Within DFT (r2SCAN), SnAg (#63) is found to have a Vzz(Ag) of 3.86 ×10²¹ V/m², a ηQ(Ag) of 0.45, a Vzz(Sn) of 2.84 ×10²¹ V/m² and a ηQ(Sn) of 0.46. CsMn(HSO4)(SO4)·2H2O (P1) was studied in r2SCAN+U, where its conduction-band effective mass equals 0.51 m0. C₁₃H₁₁CuNO₄ (#9) was studied in r2SCAN+rVV10, where its minimum hydrogen–oxygen bond distance d_min equals 0.99 Å, its minimum hydrogen–carbon bond distance d_min equals 1.08 Å, its minimum carbon–oxygen bond distance d_min equals 1.24 Å, its minimum nitrogen–carbon bond distance d_min equals 1.29 Å, its distance between nearest carbon atoms equals 1.36 Å and its minimum nitrogen–copper bond distance d_min equals 1.89 Å. Within DFT (r2SCAN), Co₂YSb₂ (#129) is found to have an interband contribution to ε2 at 3 eV of 12 and an interband contribution to ε2 at 5 eV of 10.